Computed values

Calculations on WCl2⁻ formation by electron attachment to gas-phase WCl2Br with loss of a neutral bromine atom with r²SCAN-D4//ωB97X-D3(BJ) (remark: not checked against measurements; includes a large, rough spin-orbit shift; a ground state's spin is unsure) yield a thermochemical threshold at 0 K of 2.26 eV.